Calculated properties

MgMnF$_4$ (#15) by r²SCAN+rVV10 => largest local spin magnetic moment μ$_{spin}$ 4.442 μ_B
CoNi$_3$Al$_4$ (#123), point defect Fe$_{Co}$, substituted fraction x = 1/8 by DFT-PBEsol => ΔE$_{sub}$ 0.3 eV
MnCo$_3$Ga$_4$(110) surface (#123), film 3.9 angstroms in thickness by PBEsol+SOC => surface energy σ 1.8 J/m^2
CoIn$_6$Bi$_2$(10$\bar{1}$0) surface (#189), film 6.9 angstroms in thickness by DFT-HSE06 (remark: doubtful: it includes the strain energy of another functional's geometry) => surface energy σ 0.3 J/m^2
RuPtZnAl(110) surface (#216), film 8.5 angstroms in thickness by DFT-r2SCAN => surface energy σ 2.1 J/m^2
orthorhombic CaSnO$_3$(100) surface, film 11.4 angstroms in thickness by HISS+SOC => calculated bandgap 4.1 eV; vs experimental value: bulk CaSnO3 (perovskite, Pnma): optical gap = 4.44 eV
Ta2AuAl (I4/mmm), (100) surface, 3.9 Å film by DFT-r2SCAN => calculated bandgap 0.0 eV
BaSr$_2$Ag$_6$(10$\bar{1}$0) surface (#191), film 21.4 angstroms in thickness by PET-OMat-S (machine-learned potential) => surface energy σ 0.6 J/m^2
Au$_3$Ag$_7$(100) surface (#12), film 7.9 angstroms in thickness by DFT-r2SCAN => DOS within ~0.2 eV of E$_F$ 0.285 states/eV per atom
Ca$_4$RhAu$_3$ (#166), neutral point defect V$_{Au}$ (8-fold site), 32-site supercell by DFT-r2SCAN => average outward breathing displacement of the defect's nearest neighbours 0.008 Å, maximum host-atom displacement Δr$_{max}$ 0.024 Å
Cu$_5$AgO$_2$ (#8) by DFT-r2SCAN => V/N 12 Å3/atom
Ni2CuAl (I4/mmm), (100) surface, 7.4 Å film by DFT-HSE06 (remark: doubtful: it includes the strain energy of another functional's geometry) => surface energy σ 2.1 J/m^2
MgZn$_2$Te$_3$ (#36) by DFT-PBEsol => V/N 30 Å3/atom
Zr$_5$TiZn$_6$(010) surface (#65), film 13.8 angstroms in thickness by HSE12 => calculated bandgap 0.0 eV
Zr$_6$SnBi$_2$ (#157), neutral point defect V$_{Zr}$ (4-fold site), 27-site supercell by DFT-r2SCAN => DOS within ~0.4 eV of E$_F$ 0.621 states/eV per atom
SnGe2Si13 (Cm) by DFT-HSE06 => calculated largest E$_g$ near the Fermi energy 0.703 eV, calculated energy of the lowest unoccupied state relative to the highest occupied state 0.703 eV